DFT results

According to DFT-LDA, Cs2NaLi3F6 [C2] (remark: doubtful: it includes the strain energy of another functional's geometry) has an energy of mixing from CsNa2F3 and CsLi2F3 in the Immm structure of 6.889 meV/atom.